We ran PET-OMAD-S+D3(BJ) (machine-learned potential) on In3Ga5Se6S2 [P3m1] (+2% biaxial strain parallel to (0001)) and found that its elastic strain energy is 5.997 meV atom⁻¹ and its average in-plane stress (σ_xx + σ_yy)/2 (tensile > 0) is 1.941 GPa.